Calculated properties

We ran the Bethe-Salpeter equation (on r²SCAN's bands, from G0W0's gap) on LiGaCl4 in I-4 (gap: G0W0) and found that its computed energy of the lowest optically active exciton (with E_g from G0W0) is 6.20 eV. When Ac2SnTe4Se3 in Cmcm is calculated with r²SCAN+rVV10, the magnetic moment per atom is 0.0 μB/atom. When Sc3ReC4 in Immm is calculated with GGA-PBE, the average volume per atom is 12 A^3/atom. We ran r²SCAN on CrScS3 in C2 and found that its magnetic moment per atom is 0.0 μB/atom. We ran r²SCAN on Na2HPO4 in Pmn21 and found that its formation energy from the elements is -2.1 eV/atom. Experiment gives Na2HPO4 (P21/m) a formation enthalpy of -1748.1 kJ/mol (298 K). We ran phonons alone in r²SCAN, at 300 K on YNi2P2 in I4/mmm and found that its mean free path of conduction electrons at 300 K with the r2SCAN meta-GGA is 10.0 nm. We ran vdW-DF-cx on Tl2OHCl in P21/m and found that its bulk modulus is 19 GPa. We ran DD-r²SCANH with spin-orbit coupling on TiGa2ZnN4 in Pc and found that its offset of the lowest direct gap above the band gap computed with DD-r²SCANH is 0.05 eV. When SbSI in C2/m (gap: own, wavelength: 589, thickness: 500) is calculated with r²SCAN+D4 with independent particles and r²SCAN+D4's gap, the independent-particle electronic dielectric constant is 9.85. In experiments on SbSI (phase not stated), the electronic permittivity is 10 (along c, 295 K). When antiperovskite Ca3SnO in Pm-3m is calculated with HSE06 with spin-orbit coupling, the E_inv (HSE06, negative for inverted bands) is 0.23 eV, the HSE06+SOC band gap is 0.23 eV and the topologically nontrivial band gap calculated with HSE06 is 0.00 eV. We ran derived from HSE06 and from r²SCAN's bands fitted to HSE06's (with spin-orbit coupling) on Li6BeO4 in P42/nmc (temperature: 300, bands: hse06, carriers: holes, doping: 19) and found that its computed band gap including spin-orbit coupling is 7.14 eV. When Hf3Cu2Tl2Se8 in C2/m is calculated with r²SCAN+rVV10, the minimum principal component of κ_ph(300 K) from the BTE at the r²SCAN level is 0.44 W/(m·K), the off-diagonal share of the phonon thermal conductivity at 300 K (r2SCAN including dispersion interactions) is 12 %, the r2SCAN+vdW average phonon linewidth-to-frequency ratio at 300 K is 2.9 %, the κ_L,max/κ_L,min at 300 K (r2SCAN, BTE) is 4.69, the κ-weighted median phonon MFP (r2SCAN, BTE, 300 K) is 11.4 nm and the κ_L (avg., isotopically pure, 300 K, r2SCAN-BTE) is 1.19 W/(m·K).